Relaxed structures from a DFT study of the gas-phase ligand exchange TaH(CH3)3Cl + AlH3 → TaH2(CH3)3 + AlH2Cl

They can include metastable forms and fragments. Learned potentials proposed many of the starting structures.

A free molecule (3 C, 11 H and 1 Ta atoms, singlet), relaxed in ωB97X-D3(BJ):
15
pbc="F F F"
Ta 0.058 -0.396 -0.367
C 1.443 1.234 -0.296
H 2.496 0.965 -0.121
H 1.384 1.756 -1.27
H 1.115 1.94 0.492
C -1.907 0.181 -0.98
H -2.671 0.021 -0.198
H -2.166 -0.469 -1.841
H -1.973 1.23 -1.322
C 0.208 -0.816 1.727
H 0.018 0.119 2.288
H -0.593 -1.537 1.979
H 1.165 -1.247 2.061
H 0.317 -2.142 -0.433
H 1.104 -0.84 -1.719

The products' complex (1 Al, 3 C, 1 Cl, 13 H and 1 Ta atoms, singlet), relaxed in ωB97X-D3(BJ):
19
pbc="F F F"
Ta -0.079 0.053 -0.07
C -1.073 0.264 1.815
H -1.363 1.332 1.865
H -0.397 0.052 2.662
H -1.978 -0.35 1.945
C -1.511 0.893 -1.417
H -2.449 0.317 -1.468
H -1.74 1.901 -1.018
H -1.127 1.004 -2.444
C 1.435 1.567 -0.037
H 1.984 1.708 -0.982
H 2.176 1.39 0.761
H 0.892 2.505 0.197
Cl 2.413 -3.107 1.082
H -0.112 -1.644 0.729
Al 0.991 -2.405 -0.349
H 0.71 -3.465 -1.477
H -0.318 -1.231 -1.296
H 1.546 -0.784 -0.496

The reactants' complex (1 Al, 3 C, 1 Cl, 13 H and 1 Ta atoms, singlet), relaxed in ωB97X-D3(BJ):
19
pbc="F F F"
Ta -0.432 0.024 0.379
C 0.908 0.043 2.068
H 0.917 -0.938 2.571
H 1.944 0.316 1.815
H 0.506 0.785 2.78
C 1.138 -1.34 -0.323
H 0.996 -1.851 -1.287
H 1.349 -2.108 0.438
H 2.046 -0.715 -0.413
C -0.224 2.132 0.08
H -0.272 2.607 1.075
H 0.734 2.397 -0.397
H -1.039 2.537 -0.544
Cl -2.319 -0.246 1.678
H -1.399 -1.345 -0.576
Al -1.314 -0.801 -2.176
H -2.678 -0.066 -2.518
H -0.574 -1.802 -3.146
H -0.288 0.373 -1.502
